Computed values

Task: estimate the transition-state theory on rev-vdW-DF2//r2SCAN+rVV10 (no better than guessing on published processes) result for the initial uptake of (1,3-cyclohexadiene)(p-cymene)ruthenium with no inhibitor on amorphous WO3 with 4.1 OH per nm² (a model of tungsten's native oxide) versus amorphous SiO2 with 4.1 OH per nm² (precursor at 10 Pa) (remark: this method missed its lab check on sticking probabilities; first steps on ideal surfaces, not a film's selectivity; one patch of a glass that a learned potential made; the limits are for a further step that takes 1 s or no time; the slab has a lower form; this approach missed its lab check on selectivity; uptake on SiO2 may be too low; uptake on oxidised W may be too low).
Answer: lower limit of log10(uptake rate on oxidized W / uptake rate on SiO2) at 150 °C -11.8, lower limit of log10(uptake rate on oxidized W / uptake rate on SiO2) at 250 °C -9.2, lower limit of log10(uptake rate on oxidized W / uptake rate on SiO2) at 350 °C -8.0, upper limit of log10 of the uptake rate on oxidised W over that on SiO2 at 150 °C -0.7, upper limit of log10 of the uptake rate on oxidised W over that on SiO2 at 250 °C 2.3 and upper limit of log10 of the uptake rate on oxidised W over that on SiO2 at 350 °C 3.4